r2SCAN+rVV10 with HSE06 band edges predicts that R-3m Bi2Te2Se(0001) on Pnnm Bi2O2S(110) (remark: this method missed its lab check) has a ΔEv (Bi2Te2Se relative to Bi2O2S) of -0.26 eV and a ΔEc (Bi2Te2Se relative to Bi2O2S) of -1.24 eV. r2SCAN + SOC gives FeNi6Rh2 (C2/m) a magnetocrystalline anisotropy K of 0.27 MJ/m³, a magnetic anisotropy energy (MAE) of 0.025 meV per magnetic atom, a magnetic anisotropy field HK of 0.63 T, a dimensionless magnetic hardness (κ) of 0.55 and an upper limit of the energy product of 223 kJ/m³. r2SCAN+rVV10 predicts that La6IrBr10 (P-1) has an effective electron mass along a direction 3° from [010] of 12 m_e and an effective electron mass at 23° to the [111] direction of 37 m_e. r²SCAN predicts that 119Sn Mössbauer spectroscopy of AgLa3Sn (No. 12) has an electric field gradient (EFG) Vzz at tin nuclei of 12.5 ×10²¹ V/m² and a (Vxx − Vyy)/Vzz at the Sn site of 0.34. r2SCAN + SOC gives HfMnRh2 (No. 123) a mL(Mn) with spins along the c direction of 0.015 Bohr magnetons, a mL(Rh) with spins along the c direction of 0.026 Bohr magnetons, an orbital contribution to the Mn magnetic moment with spins oriented along the a axis of 0.014 Bohr magnetons and an orbital contribution to the Rh magnetic moment with spins oriented along the a axis of 0.026 Bohr magnetons. r²SCAN gives Cu2MgS3SeSi (No. 8) a u_rms(Si) along a at 298 K of 0.085 angstrom, a b-axis RMS displacement of Si at 298 K of 0.086 angstrom, an rms thermal displacement of Si atoms parallel to c at 298 K of 0.084 angstrom, a u_rms(Se) along a at 298 K of 0.093 angstrom, a b-axis RMS displacement of Se at 298 K of 0.098 angstrom and an rms thermal displacement of Se atoms parallel to c at 298 K of 0.103 angstrom. r²SCAN predicts that Na3Sc(BO3)2 (P21/c) (at 300 K) has a percent 4-phonon contribution to τ⁻¹ of heat-carrying phonons of 16 and a wave-like tunneling share of κL in percent of 37. r²SCAN predicts that 193Ir Mössbauer spectroscopy of IrO3 (No. 167) has a quadrupole splitting (QS) at the Ir site of 1.89 mm/s, an electric field gradient (EFG) Vzz at iridium nuclei of 12.3 ×10²¹ V/m² and a (Vxx − Vyy)/Vzz at the Ir site of 0.00.